1. Ge5Ti6 [Ibam, no. 72], r2SCAN-optimized geometry with lattice parameters c < a < b: r2SCAN meta-GGA specific Sharvin conductance, (001) plane 0.443 ×10¹⁵ S/m², specific Sharvin conductance, (100) plane 0.297 ×10¹⁵ S/m², specific Sharvin conductance, (010) plane 0.209 ×10¹⁵ S/m², specific Sharvin conductance, (110) plane 0.288 ×10¹⁵ S/m², specific Sharvin conductance, (101) plane 0.412 ×10¹⁵ S/m², specific Sharvin conductance, (011) plane 0.432 ×10¹⁵ S/m²
2. V5Si3 [I4/mcm], r2SCAN structure: HSE06 hybrid DFT specific Sharvin conductance, (001) plane 0.235 ×10¹⁵ S/m², specific Sharvin conductance, (100) plane 0.208 ×10¹⁵ S/m², specific Sharvin conductance, (110) plane 0.217 ×10¹⁵ S/m², specific Sharvin conductance, (101) plane 0.237 ×10¹⁵ S/m², specific Sharvin conductance, (111) plane 0.238 ×10¹⁵ S/m²
3. Pd2Sb [Cmc2_1, no. 36], relaxed using the r2SCAN functional, a the shortest axis and b the longest: GGA-PBEsol specific Sharvin conductance, (111) plane 0.281 ×10¹⁵ S/m²
4. alpha-Ta5Si3 [I4/mcm], r2SCAN structure: r2SCAN meta-GGA specific Sharvin conductance, (001) plane 0.446 ×10¹⁵ S/m², specific Sharvin conductance, (100) plane 0.421 ×10¹⁵ S/m², specific Sharvin conductance, (110) plane 0.428 ×10¹⁵ S/m², specific Sharvin conductance, (101) plane 0.431 ×10¹⁵ S/m², specific Sharvin conductance, (111) plane 0.434 ×10¹⁵ S/m²
5. BRh2 [Pnma, no. 62], DFT-r2SCAN optimised structure, b0 < a0 < c0: r²SCAN+SOC specific Sharvin conductance, (001) plane 0.463 ×10¹⁵ S/m², specific Sharvin conductance, (100) plane 0.570 ×10¹⁵ S/m², specific Sharvin conductance, (010) plane 0.617 ×10¹⁵ S/m², specific Sharvin conductance, (110) plane 0.613 ×10¹⁵ S/m², specific Sharvin conductance, (101) plane 0.557 ×10¹⁵ S/m², specific Sharvin conductance, (011) plane 0.600 ×10¹⁵ S/m²
6. Pt2Mo-type VNi2 [Immm]: RPBE (remark: not checked against measurements) specific Sharvin conductance, (001) plane 0.602 ×10¹⁵ S/m², specific Sharvin conductance, (100) plane 1.41 ×10¹⁵ S/m², specific Sharvin conductance, (010) plane 1.14 ×10¹⁵ S/m², specific Sharvin conductance, (110) plane 1.32 ×10¹⁵ S/m², specific Sharvin conductance, (101) plane 1.35 ×10¹⁵ S/m², specific Sharvin conductance, (011) plane 1.05 ×10¹⁵ S/m²
7. Ge3LiSr2 [Fmmm, no. 69], r2SCAN-optimized geometry with lattice parameters a < b < c: r2SCAN meta-GGA specific Sharvin conductance, (111) plane 0.0856 ×10¹⁵ S/m²
8. AuY [Cmcm, no. 63], relaxed using the r2SCAN functional, a the shortest axis and b the longest: r²SCAN+SOC specific Sharvin conductance, (111) plane 0.459 ×10¹⁵ S/m²
9. Ge2LaPd2 [I4/mmm, no. 139], r2SCAN-optimized geometry: r²SCAN+SOC specific Sharvin conductance, (001) plane 0.717 ×10¹⁵ S/m², specific Sharvin conductance, (100) plane 0.516 ×10¹⁵ S/m², specific Sharvin conductance, (110) plane 0.516 ×10¹⁵ S/m², specific Sharvin conductance, (101) plane 0.574 ×10¹⁵ S/m², specific Sharvin conductance, (111) plane 0.545 ×10¹⁵ S/m²
10. Rh5Ti3 [Pbam, no. 55], r2SCAN-optimized geometry with lattice parameters c < a < b: r2SCAN meta-GGA specific Sharvin conductance, (001) plane 0.414 ×10¹⁵ S/m², specific Sharvin conductance, (100) plane 0.364 ×10¹⁵ S/m², specific Sharvin conductance, (010) plane 0.449 ×10¹⁵ S/m², specific Sharvin conductance, (110) plane 0.382 ×10¹⁵ S/m², specific Sharvin conductance, (101) plane 0.383 ×10¹⁵ S/m², specific Sharvin conductance, (011) plane 0.414 ×10¹⁵ S/m²
11. LiCaGe2 [Pnma], r2SCAN structure, axes b < a < c: r2SCAN meta-GGA specific Sharvin conductance, (111) plane 0.322 ×10¹⁵ S/m²
12. AsCoHf [Pnma, no. 62], DFT-r2SCAN optimised structure, b0 < a0 < c0: r²SCAN+SOC (remark: its Fermi surface is small, so slight doping could change this greatly) specific Sharvin conductance, (001) plane 0.0325 ×10¹⁵ S/m², specific Sharvin conductance, (100) plane 0.0305 ×10¹⁵ S/m², specific Sharvin conductance, (010) plane 0.0460 ×10¹⁵ S/m², specific Sharvin conductance, (110) plane 0.0430 ×10¹⁵ S/m², specific Sharvin conductance, (101) plane 0.0343 ×10¹⁵ S/m², specific Sharvin conductance, (011) plane 0.0442 ×10¹⁵ S/m²